DFT results

SevenNet-l3i5 (machine-learned potential) predicts that In<sub>3</sub>P<sub>2</sub>As (Immm, #71) has a frequency of the lowest Γ-point optical mode (negative values denote imaginary frequencies) of 29.54 cm^-1.

LDA predicts that CsNa<sub>2</sub>P (R-3m, #166) has a theoretical bandgap energy of 0.2 eV.

optPBE-vdW gives RuFe<sub>2</sub>AlC (P4/mmm, #123) a ΔE<sub>f</sub> of -0.2 eV per atom.

PET-MAD-S 1.6 (machine-learned potential) predicts that FrKLiAuTe2 (P3m1) has a bulk modulus of 24 GPa.

PET-OMAD-S (machine-learned potential) gives Ba2HfO4 (I4/mmm) a V/N of 16 Å3/atom.

HSE06+D3 predicts that TiZr<sub>2</sub>S<sub>5</sub>Se (Cm, #8) has a mean Zr-site bond distance (CN = 6) of 2.556 Å.

r²SCAN+rVV10 predicts that H<sub>5</sub>NCl<sub>2</sub> (Imm2, #44) (+1.8% shear strain between [010] and [001]) has an electron effective mass of 0.46 m₀.

HSE06 gives CuAgSb<sub>2</sub>Se<sub>4</sub> (Pmn2<sub>1</sub>, #31) (on the lattice of CuAgSb2S4) a theoretical bandgap energy of 1.1 eV.

HSE06 gives Ta<sub>6</sub>CN<sub>5</sub> (Amm2, #38) (remark: doubtful: it includes the strain energy of another functional's geometry) a ΔE<sub>f</sub> of -1.2 eV per atom.

HSE06 predicts that a sheet of ScTeCl (remark: doubtful) has an E<sub>vac</sub> − E<sub>CBM</sub> of 4.1 eV.

SCAN0 gives Ba<sub>3</sub>In<sub>2</sub>O<sub>6</sub> (I4/mmm, #139) (-2.4% biaxial strain in the (001) plane) an optical absorption threshold at 10 per micron of 4.223 eV, an extinction coefficient at 589 nm of 0.000, a refractive index at 193 nm of 2.235 and an extinction coefficient at 193 nm of 0.291.

SevenNet-0+D3(BJ) (machine-learned potential) predicts that Rb<sub>3</sub>CrO<sub>8</sub> (I-42m, #121) has a c<sub>44</sub> of 7.25 GPa, a VRH Poisson's ratio of 0.345, a longitudinal acoustic velocity (polycrystalline average) of 3.319 km/s, a v<sub>t</sub> (polycrystal) of 1.613 km/s and a Debye temperature Θ<sub>D</sub> from the average sound velocity of 214.7 K.

Stillinger-Weber (force field) gives Zn<sub>6</sub>STe<sub>5</sub> (P3m1, #156) (-3% biaxial strain in the (10-10) plane) a strain energy E<sub>s</sub> of 17.10 meV atom⁻¹ and an average in-plane normal stress (+ tensile, − compressive) of -3.631 GPa.

r2SCAN gives Na<sub>2</sub>AlFeO<sub>4</sub> (P2/m, #10) a V/N of 10 Å3/atom.

r2SCAN predicts that La<sub>2</sub>Co<sub>2</sub>Ge (R-3m, #166) has a ΔE<sub>f</sub> of -0.2 eV per atom.

PET-OMat-S (machine-learned potential) gives PbGd2NiO5 (Immm) a frequency of the lowest Γ-point optical mode (negative values denote imaginary frequencies) of -120.7 cm^-1.

r2SCAN predicts that MnTiVSe4 (Cm) (spins up-up-down-down) has a max. atomic spin moment m<sub>s</sub> of 4.305 Bohr magnetons.

PET-OMat-S (machine-learned potential) gives MnFe4Pd2Ni (P4/mmm) (-1.2% uniaxial strain along [100]) a strain energy E<sub>s</sub> of 1.715 meV atom⁻¹ and a uniaxial stress σ (positive in tension) of -3.744 GPa.

HSE06 predicts that V<sub>4</sub>O<sub>9</sub> (Pnma, #62) (+1.5% uniaxial strain along [010], other dimensions held) has a total magnetic moment per atom of 0.2 μB per atom.

LAK predicts that Ta<sub>5</sub>Co (P4/mmm, #123) has an electronic DOS in a window of about ±0.2 eV centered on the Fermi energy of 0.898 states/eV per atom.

LDA gives CrRhPtPd (P4mm, #99) a total magnetic moment per atom of 0.0 μB per atom.

r2SCAN gives Ge<sub>7</sub>S<sub>2</sub>SeTe<sub>4</sub> (R3m, #160) an a-axis length of 4.037 Å, a c-axis length of 75.01 Å, a ρ of 5.468 g/cm^3 and a mean NN distance of 2.706 Å.

r2SCAN predicts that Ga3Al2As5 (I-4m2) (+3% uniaxial strain along [100], other dimensions held) has an electron effective mass of 0.08 m₀.

MACE-MPA-0 (machine-learned potential) gives NbVF<sub>6</sub> (I4/mmm, #139) (+1% biaxial strain in the (110) plane) a V/N of 17 Å3/atom.